Simulation summary

SrPd2Ga [R-3m], neutral Ga vacancy (site 1 of 2), 48-atom cell / DFT (LDA) / near-Fermi-level density of states (DOS, window half-width ≈ 0.4 eV) 0.408 states/eV per atom
HfMoN2 [Pnma] / BLYP / near-Fermi-level density of states (DOS, window half-width ≈ 0.4 eV) 0.283 states/eV per atom
Au3 In4 La1 [#123], Pt atom occupying an Au lattice site (5-fold site), 1 in 12 / DFT-PBEsol / near-Fermi-level density of states (DOS, window half-width ≈ 0.4 eV) 0.435 states/eV per atom
Pd4 Pt1 Se8 [#166], neutral Pt vacancy, 52-atom cell / HSEsol (remark: doubtful) / near-Fermi-level density of states (DOS, window half-width ≈ 0.4 eV) 0.241 states/eV per atom
C1 Ge1 Nb3 [#63] / vdW-DF / near-Fermi-level density of states (DOS, window half-width ≈ 0.4 eV) 0.447 states/eV per atom
Ni2Cu5Al [Pbam] / HSEsol / near-Fermi-level density of states (DOS, window half-width ≈ 0.4 eV) 0.240 states/eV per atom
Al4 Ge2 La3 [#12], Bi atom occupying a Ge lattice site, 1 in 6 / DFT-PBEsol / near-Fermi-level density of states (DOS, window half-width ≈ 0.4 eV) 0.380 states/eV per atom
Ge2 Mo3 Si4 [#139] / DFT-PBEsol / near-Fermi-level density of states (DOS, window half-width ≈ 0.4 eV) 0.164 states/eV per atom / Hill-averaged shear modulus G_H 176.2 GPa / Hill-averaged Young's modulus 411.1 GPa / single-crystal elastic constant C11 390.5 GPa / single-crystal elastic constant C12 116.8 GPa / single-crystal elastic constant C13 92.09 GPa
Ir3 Si1 [#140], Bi atom occupying a Si lattice site, 25% Bi / DFT (r2SCAN) (remark: doubtful: the average over energy may be far from the value at the Fermi level itself, and can even change the other way) / near-Fermi-level density of states (DOS, window half-width ≈ 0.4 eV) 0.534 states/eV per atom
Ge1 Te1 Zn1 [#156] / DFT-PBEsol / near-Fermi-level density of states (DOS, window half-width ≈ 0.4 eV) 0.382 states/eV per atom
Ni7 P4 Sc3 [#12], neutral Sc vacancy (16-fold site), 28-atom cell / hybrid DFT (HSE06) / near-Fermi-level density of states (DOS, window half-width ≈ 0.4 eV) 0.394 states/eV per atom
As2 La4 S1 Te1 [#74], neutral Te vacancy, 32-atom cell / AM05 / near-Fermi-level density of states (DOS, window half-width ≈ 0.4 eV) 0.528 states/eV per atom
Mg2Ir3Zn3 [Amm2], neutral N interstitial, 24-atom cell / hybrid DFT (HSE06) / near-Fermi-level density of states (DOS, window half-width ≈ 0.4 eV) 0.325 states/eV per atom
N3 Nb2 Zr1 [#155], neutral C interstitial, 48-atom cell / MS-B86bl / near-Fermi-level density of states (DOS, window half-width ≈ 0.4 eV) 0.319 states/eV per atom
N2 S1 Ti2 [#194] / revTPSS / near-Fermi-level density of states (DOS, window half-width ≈ 0.4 eV) 0.054 states/eV per atom
C6 Nb1 Ta3 V2 [#156] / HSEsol / near-Fermi-level density of states (DOS, window half-width ≈ 0.4 eV) 0.297 states/eV per atom
Cr3 Ga2 Mn1 [#99], Ge atom occupying a Ga lattice site (next to 6 Cr, 4 Ga and 4 Mn), 1 in 8 / DFT-PBEsol / near-Fermi-level density of states (DOS, window half-width ≈ 0.4 eV) 0.797 states/eV per atom
Cu1 Ni3 [#65], neutral Ni vacancy (next to 4 Cu and 8 Ni), 32-atom cell / DFT (r2SCAN) / near-Fermi-level density of states (DOS, window half-width ≈ 0.4 eV) 1.040 states/eV per atom / spin polarization near the Fermi level -67.42 % / net spin magnetisation per cell 14.17 Bohr magnetons / largest on-site spin moment 0.714 Bohr magnetons
Mg2 Sn1 Ti1 [#123], In atom occupying a Mg lattice site, 1 in 16 / r2SCAN+rVV10 / near-Fermi-level density of states (DOS, window half-width ≈ 0.4 eV) 0.590 states/eV per atom
Ba1 F1 O2 [#160] / BEEF-vdW / near-Fermi-level density of states (DOS, window half-width ≈ 0.4 eV) 0.866 states/eV per atom
La2 Rh3 Zn1 [#166], Cu atom occupying a Zn lattice site, 1 in 4 / mTASK / near-Fermi-level density of states (DOS, window half-width ≈ 0.4 eV) 0.428 states/eV per atom
Al4 C5 Zr2 [#166] / DFT-PBEsol / near-Fermi-level density of states (DOS, window half-width ≈ 0.4 eV) 0.155 states/eV per atom
Al4 Pt7 Sn1 [#8], close pair / DFT-PBEsol / near-Fermi-level density of states (DOS, window half-width ≈ 0.4 eV) 0.323 states/eV per atom / energy change ΔE on forming the pair from isolated defects 0.891 eV
Au1 Ca2 Ge4 Ir3 [#115] / r2SCAN+SOC / near-Fermi-level density of states (DOS, window half-width ≈ 0.4 eV) 0.524 states/eV per atom
Mg3 Pd2 Pt1 [#123] / DFT (LDA) / near-Fermi-level density of states (DOS, window half-width ≈ 0.4 eV) 0.283 states/eV per atom
Ge2 Sc1 [#15], Hf atom occupying a Sc lattice site, 1 in 10 / r2SCAN+SOC / near-Fermi-level density of states (DOS, window half-width ≈ 0.4 eV) 0.357 states/eV per atom
Ca4 Sc1 Te8 Y3 [#166] / mBEEF / near-Fermi-level density of states (DOS, window half-width ≈ 0.4 eV) 0.482 states/eV per atom
CuPS [Pnma], neutral Cu interstitial, 24-atom cell / hybrid DFT (HSE06) / near-Fermi-level density of states (DOS, window half-width ≈ 0.4 eV) 0.075 states/eV per atom
Co1 Hf1 Pt2 [#123], Au atom occupying a Pt lattice site, 12.5% Au / DFT-PBEsol / near-Fermi-level density of states (DOS, window half-width ≈ 0.4 eV) 0.585 states/eV per atom / spin polarization near the Fermi level -50.88 % / net spin magnetisation per cell 2.448 Bohr magnetons / largest on-site spin moment 0.667 Bohr magnetons
Ag1 Au6 Sr2 Zn1 [#12], neutral Au vacancy (site 2 of 2), 30-atom cell / hybrid DFT (HSE06) / near-Fermi-level density of states (DOS, window half-width ≈ 0.4 eV) 0.319 states/eV per atom
Bi3 P1 S4 Y4 [#121] / DFT-PBEsol (remark: doubtful) / near-Fermi-level density of states (DOS, window half-width ≈ 0.4 eV) 0.099 states/eV per atom / alloy formation enthalpy from the P4/nmm parent compounds YBiS and YPS 14.53 meV atom⁻¹
Sr3Ti2O6 [I4/mmm], N substituting for O (next to 1 Ti), 8.33% N / DFT-PBEsol / near-Fermi-level density of states (DOS, window half-width ≈ 0.4 eV) 0.335 states/eV per atom